Simulation summary

r²SCAN molecular dynamics gives one impact of a neutral 35 eV Ar atom on uncovered amorphous InGaZnO4 surface (incident along the surface normal, impact point 0.1 Å from the centre of the widest gap among the topmost atoms, path 1.13 Å from O at 1.8 Å below the top and 1.83 Å from Zn at 2.4 Å below the top, substrate at 0 K, depths relative to the highest host atom, positive downward) (remark: one trajectory, not a mean; a learned potential made the glass) a potential energy change ΔV at 351 fs along the trajectory of 14.57 eV and a potential energy change ΔV at 392.9 fs along the trajectory of 13.56 eV.
rev-vdW-DF2 predicts that the band of the C-H stretch of CH3 bonded to O (the 3rd highest in wavenumber of 3 such; one mode per cell) at the reacting site before the step OMe* + H* → MeOH (earlier: MeOH dissociates at a bond to H) on Ir(111) (clean) (cell area 1.0 nm²) (remark: such values missed their lab check in r2SCAN+rVV10) has a harmonic frequency ω of 2732 cm-1.
HSE06+D3(BJ) predicts that a selenium vacancy with an added oxygen atom near the interface of amorphous Al2O3 on monolayer WSe2 (located in the single layer of WSe2, 1.6 Å off interface #1) (remark: one site in one model) has a total spin magnetic moment (q = -2) of 0.00 Bohr magnetons, a shortest bond length of the O atom, to Al, charge state -2 of 1.849 Å and a partial charge of the oxygen atom from intrinsic atomic orbitals, charge state -2 of -0.83 e.
r²SCAN+rVV10 gives HBr on α-Al2O3(0001) chlorinated to 5.1 terminal Cl per nm², with 5.1 bridging OH per nm² (adsorbed as the whole molecule, 0.73 per square nanometre) an energy cost of deforming the surface to its adsorbed geometry of 0.29 eV, a deformation energy of the adsorbate of 0.00 eV, a ΔE_int of the deformed adsorbate and slab of -0.44 eV, a nonlocal dispersion contribution to the adsorption energy of -0.20 eV, a zero-point vibrational energy difference upon adsorption of 0.04 eV and a highest harmonic ν̃ of the adsorbate of 2427 cm-1.
transition-state theory with Eckart tunneling on PBE0-D3(BJ)//ωB97X-D3(BJ) gives the gas-phase protolysis TaH3Cp2 + HCOOH → TaH3(HCOO)Cp + CpH (remark: the same calculation in ωB97M-V missed its lab check on rates; part of the path wasn't followed, so the barrier may be higher) a log₁₀ of the rate coefficient in cm³ molecule⁻¹ s⁻¹ at 100 °C in the high-pressure limit of -34.3, a log₁₀ of the rate coefficient in cm³ molecule⁻¹ s⁻¹ at 200 °C in the high-pressure limit of -30.0, a log₁₀ of the rate coefficient in cm³ molecule⁻¹ s⁻¹ at 300 °C in the high-pressure limit of -27.2 and a log₁₀ of the rate coefficient in cm³ molecule⁻¹ s⁻¹ at 400 °C in the high-pressure limit of -25.2.
G0W0@ωB97X-D3(BJ)//ωB97X-D3(BJ) predicts that gaseous P(SH)3 (name: tris(sulfanyl)phosphine) has a binding energy of occupied level 7 counted down from the HOMO, degenerate levels counted once of 18.4 eV.
r2SCAN predicts that V_O with NH added, near the amorphous HfO2/amorphous In2O3 interface (d_int = 0.6 Å (in a-In2O3, from interface #1)) (remark: one site in one model; the passivant doesn't stay bonded at the defect; this method missed its lab check) has an O–H interatomic distance, q = +6 of 0.968 Å, a harmonic O-H stretch frequency at charge +6 of 3715 cm-1, an anharmonic O-H stretch wavenumber, charge state +6 of 3536 cm-1, a harmonic O–D stretching frequency, charge state +6 of 2705 cm-1 and an anharmonic stretch wavenumber of the O-D bond, charge +6 of 2609 cm-1.
r²SCAN+rVV10 predicts that an isolated slab with 6 metal-atom layers built from bulk P21/c ZrO2 in the (-111) orientation (Zn-doped in the first subsurface cation layer, 1 Zn on Zr sites and 1 oxygen vacancy per 44 Å², unpassivated) (remark: this method missed its lab check) has a dopant segregation energy referenced to the mid-film site, negative when segregation is favored of -0.638 eV per Zn.
HISS predicts that a defect pair of a vacant Al site and a substitutional Mg impurity at the Al site in w-aluminium nitride (net spin moment: 3 μB for charge -1, 2 μB for charge -2) (remark: the spin is unsure; the pair isn't bound at some charges; such values missed their lab check) has a reorganization energy in charge state -1, from the optimized geometry of charge state -2 of 0.80 eV, a Huang–Rhys S of the final charge state -1 after a vertical transition at the geometry of charge state -2 of 12, an energy of the effective phonon mode at charge -1, 1D configuration coordinate for the -1/-2 transition of 60 meV, a reorganization energy in charge state -2, from the optimized geometry of charge state -1 of 0.85 eV, a Huang–Rhys S of the final charge state -2 after a vertical transition at the geometry of charge state -1 of 12 and an energy of the effective phonon mode at charge -2, 1D configuration coordinate for the -1/-2 transition of 63 meV.
harmonic transition-state theory on rev-vdW-DF2 predicts that the reaction Ti(CH3)2(Cp)* → Ti(CH3)2* + (Cp)* on Si/Ti-terminated C54-TiSi2(131) (axes a < b < c) (remark: this method missed its lab check on barriers; a much lower path may exist; DFT didn't follow the whole path) has a log10(k_1/s⁻¹), forward step, T = 200 °C of 0.2, a log10(k_1/s⁻¹), forward step, T = 300 °C of 2.5, a log10(k_1/s⁻¹), forward step, T = 400 °C of 4.2 and a log10 of the reverse reaction rate per site in s⁻¹ at unit coverages and 300 °C of -3.0.
r2SCAN gives brittle cleavage along a (001) sheet of Sc solutes occupying Mo lattice sites in MoSi2 (moly disilicide) in #139 (C11b structure with 2.44 Sc atoms per nm² (equivalently 1 per 4 2D primitive cells), neutral cell, separation between planes 1.33 Å apart, both cleavage faces terminated by Si) (remark: not checked against measurements) a change in relaxed cleavage energy per scandium atom (energy of segregation from the crystal to the cleaved surface, negative means embrittlement) of -2.12 eV, a relative shift of the relaxed separation work from the pure-crystal value of -16.8 % and a relaxed work of separation W_sep (both surfaces combined) of 4.10 J/m^2.
LAK on r²SCAN geometries predicts that an O atom (bonded to 1 In, 1 Ga and 2 Zn at 1.88 to 2.29 Å) in amorphous In-Ga-Zn oxide (In:Ga:Zn = 1:4:1) (defect-free, quenched sample 3) (remark: such values missed their lab check; a learned potential made the glass) has a ¹⁷O NMR quadrupolar coupling parameter C_Q of 2.52 MHz.
LDA + Kubo-Greenwood on PBEsol geometries predicts that randomly distributed O interstitials in VSi2 (vanadium disilicide) in #180 (3.2 per 100 host sites, ferromagnetic initial configuration, static lattice, directionally averaged) (remark: not checked against measurements; the host has few or slow carriers, so it may be off severalfold; the interstitials may not be on their most stable site; another site could change it twofold or more) has a spin-up residual resistivity (spin parallel to the initial moments) of 270 μΩ cm and a spin-down residual resistivity (spin antiparallel to the initial moments) of 270 μΩ cm.
r2SCAN gives a substitutional Mn impurity at the Si site in Mo3Si (trimolybdenum silicide) in #223 (Δμ_i ≤ 0 and vacancy E_f ≥ 0 as the only bounds on the rich limits, no limits from other compounds) (remark: not checked against measurements) a dissolution energy of Mn from bulk Mn (Mo-rich) of 0.08 eV and a dissolution energy of Mn from bulk Mn (Si-rich) of 1.40 eV.
r²SCAN+rVV10 predicts that the reaction ZnEt2 → ZnEt* + Et* (dissociative adsorption) on bare Cu(100) (1.01 nm² cell) has a ZPE contribution to the overall reaction energy, from the separated reactants to the product of -0.03 eV.
r²SCAN with semicore states gives an O atom (bonded to 4 In at 2.17 to 2.26 Å) in amorphous InZnO_x (In/Zn = 2/1) (pristine, quenched model 4) (remark: such values missed their lab check; a learned potential made the glass; the sign means little, as η is near 1) a ¹⁷O NMR quadrupolar coupling parameter C_Q of 1.58 MHz.